Computed values

| Compound | Space group | observed | Method | Result |
|---|---|---|---|---|
| Ni3Sn-type Mg0.75Cd0.25 | - | formation enthalpy -22.6 kJ/mol for CdMg3 (298 K) | DFT (r2SCAN) | enthalpy of formation -0.1 eV/atom |
| GaSn3Y4 | Pmm2 | - | DFT (r2SCAN) | EFG V_zz (Ga) -5.67 ×10²¹ V/m²; gallium electric field gradient (EFG) asymmetry parameter 0.56; Ga NQCC (absolute value) 23.4 MHz; highest-frequency Ga NQR line 12.3 MHz |
| Br6Ca3Cl2Pb | C2/m | - | r2SCAN+rVV10 | EFG V_zz (Pb) 4.13 ×10²¹ V/m²; lead electric field gradient (EFG) asymmetry parameter 0.69; EFG V_zz (Cl) -5.34 ×10²¹ V/m²; chlorine electric field gradient (EFG) asymmetry parameter 0.49; Cl NQCC (absolute value) 10.5 MHz; highest-frequency Cl NQR line 5.48 MHz |
| As2SSc6Te3 | C2/m | - | DFT (r2SCAN) | 3d-projected electron count per Sc site in the occupied bands 1.9; E_F-referenced center of mass of the occupied Sc 3d partial DOS -2.93 eV; 4s-projected electron count per As site in the occupied bands 1.6; E_F-referenced center of mass of the occupied As 4s partial DOS -11.63 eV; 4p-projected electron count per As site in the occupied bands 4.1; E_F-referenced center of mass of the occupied As 4p partial DOS -3.53 eV |
| Cu2F8NaYb | I422 | - | r2SCAN+U | Bader partial charge averaged over Na sites 0.91 e; Bader partial charge averaged over Yb sites 2.36 e; Bader partial charge averaged over Cu sites 1.43 e; Bader partial charge averaged over F sites -0.77 e |
| AsCsKNa | P-3m1 | - | r2SCAN+rVV10 | atomic volume 35 A^3/atom |
| AsHf2S2 | R-3m | - | r2SCAN+rVV10 | ε_2 at 3 eV excluding the intraband (Drude) term 6.3; ε_2 at 5 eV excluding the intraband (Drude) term 9.6 |
| FeO12Pu3Rb2 | C2/m | - | r2SCAN+U | EFG V_zz (Rb) -0.55 ×10²¹ V/m²; rubidium electric field gradient (EFG) asymmetry parameter 0.32; Rb NQCC (absolute value) 1.78 MHz; highest-frequency Rb NQR line 0.905 MHz; EFG V_zz (Fe) 3.84 ×10²¹ V/m²; iron electric field gradient (EFG) asymmetry parameter 0.20 |